Calculated properties

With PET-OMat-S (machine-learned potential), we obtain for PV3 in I-4 a bulk modulus B_0 of 188 GPa.